{"formula": "FePdMnAl", "sg": "I4mm, #107", "case": "disordered solid solution", "xc": "r2SCAN", "E_form [eV per atom]": -0.36}
{"formula": "Sr2BN2F", "sg": "Pnma, #62", "case": "V_F", "xc": "HSE06", "(+1/0) level relative to the valence band maximum [eV]": 2.34, "(+1/0) level's depth below the conduction band minimum [eV]": 1.40, "(0/-1) level relative to the valence band maximum [eV]": 3.51, "(0/-1) level's depth below the conduction band minimum [eV]": 0.23}
{"formula": "Pd2MgLaGe2 (0001) surface", "sg": "P-3m1, #164", "case": "outermost layer half a layer of La, subsurface Ge", "xc": "r2SCAN", "work function φ [eV]": 2.06}
{"formula": "Ga2Cu2Te3S", "sg": "C2, #5", "case": "H_i, at the defect's most favorable μ limit", "xc": "r2SCAN+rVV10 with HSE06 band edges", "formation energy with the Fermi level at midgap [eV]": 2.00}
{"formula": "InBiTe2", "sg": "R3m, #160", "case": "Te_i", "xc": "r2SCAN+rVV10 with HSE06 band edges", "remark": "further charges may be stable; The perfect crystal gains by a distortion that a defect or a carrier set off in another calculation, so it is probably unstable at 0 K, and these numbers are for the undistorted form", "(0/-2) level relative to the valence band maximum [eV]": 0.01, "(0/-2) level's depth below the conduction band minimum [eV]": 0.14}
{"formula": "ErNaO2", "sg": "C2/c, #15", "case": "V_Er, Wyck. 4e, frac. coords [0, 0.31, 0.25]", "xc": "r2SCAN with HSE06 band edges", "remark": "further charges may be stable; 4f levels left out", "(+2/+1) level relative to the valence band maximum [eV]": 0.33, "(+2/+1) level's depth below the conduction band minimum [eV]": 5.54, "(-2/-3) level relative to the valence band maximum [eV]": 2.21, "(-2/-3) level's depth below the conduction band minimum [eV]": 3.66}
{"formula": "ordered Ga0.875Al0.125P (110) surface", "sg": "F-43m, #216", "case": "outermost layer Ga4P4, subsurface Ga3AlP4, from the bulk band edges", "xc": "HSE06", "electron affinity χ [eV]": 3.56}
{"formula": "Ti2Pt2AlSb", "sg": "I-42d", "case": "(112) surface, ending in AlSb over Pt, from the bulk band edges", "xc": "HSE06", "electron affinity χ [eV]": 3.73}
{"formula": "lithium hexafluoroantimonate(V)", "sg": "R-3, #148", "case": "Mo_Sb", "xc": "r2SCAN with HSE06 band edges", "(+1/0) level relative to the valence band maximum [eV]": 4.38, "(+1/0) level's depth below the conduction band minimum [eV]": 3.38, "(0/-1) level relative to the valence band maximum [eV]": 6.72, "(0/-1) level's depth below the conduction band minimum [eV]": 1.04}
{"formula": "Mn2TiV3P6O24 (10-11) surface", "sg": "R3, #146", "case": "outermost layer O, subsurface O and PO", "xc": "r2SCAN", "work function φ [eV]": 7.06}
{"formula": "wurtzite beryllia", "case": "diffusion of O-site F via O vacancies, triply positive", "xc": "r2SCAN", "remark": "The guest and the vacancy have formal charges of one sign, so they may repel, and be kept together only by the definition", "E_mig within the (0 0 1) plane [eV]": 2.23, "max. E_TS over solute jumps [eV]": 1.46, "upper limit of the migration energy for three-dimensional diffusion [eV]": 2.51}
{"formula": "rock-salt scandium monoselenide", "xc": "r2SCAN", "nearest-neighbour Sc–Se distance [Å]": 2.73}
{"formula": "Bi2Si3O9 (0001) surface", "sg": "P6_3/m, #176", "case": "outermost layer Bi, subsurface 3 O, from the bulk band edges", "xc": "r2SCAN", "electron affinity χ [eV]": 0.48}
{"formula": "strontium metaborate", "sg": "Pbcn, #60", "case": "Ge_B, at the defect's most favorable μ limit", "xc": "r2SCAN with HSE06 band edges", "remark": "further charges may be stable", "formation energy with the Fermi level at midgap [eV]": 1.87}
{"formula": "Mg2Sc6N (110) surface", "sg": "Fm-3m, #225", "case": "outermost layer 2 Sc, subsurface Sc2Mg2N", "xc": "r2SCAN", "mean tensile surface stress (τ_11 + τ_22)/2 [N/m]": 0.6}
{"formula": "barite-type barium chromate (100) surface", "case": "outermost layer BaO, subsurface O, from the bulk band edges", "xc": "HSE06", "electron affinity χ [eV]": 2.41}